Calculated properties

Within HISS+SOC, BaSnNb2O8 in C2/m is found to have a calculated minimum direct energy gap of 7.006 eV. Within r²SCAN, the (11-20) surface plane of SrTiSb2 in R-3m (film 6.2 angstroms in thickness) is found to have a calculated VBM–CBM gap of 0.00 eV. Within r2SCAN+rVV10, Mn_Mo (site 1 of 2) in ordered NbW0.25Mo0.75 in P4/mmm (1-in-12 replacement) is found to have a substitution energy E_sub of 0.54 eV. Within HSE12s, the (11-20) surface plane of KRhF6 in R-3 (film 3.7 angstroms in thickness) is found to have a largest atomic spin magnetic moment of 1.299 μ_B. Within r²SCAN, F_O (next to 2 Ca and 3 In) in CaIn2O4 in Cmcm (1-in-16 replacement) is found to have a cell length a of 3.228 angstrom, a b-axis lattice constant of 10.65 angstrom, a length of lattice vector c of 10.52 angstrom, a ⟨d⟩ from the doped site to its 5 NNs of 2.426 angstrom and a ΔV_atom/V_atom of 2.229 %. The (101) surface plane of Fe6Co2N in I4/mmm (film 16.5 angstroms in thickness) was studied in GGA-PBEsol, where its surface energy γ equals 2.75 J/m^2. Within BEEF-vdW, the (10-11) surface plane of Ir3Rh3Pt in R-3 (film 11.2 angstroms in thickness) is found to have a density of states within about 0.2 eV of the Fermi energy of 1.353 states/eV per atom. TaNb5V2C4 in Pm was studied in r2SCAN+D3(BJ), where its density of states within about 0.4 eV of the Fermi energy equals 0.421 states/eV per atom.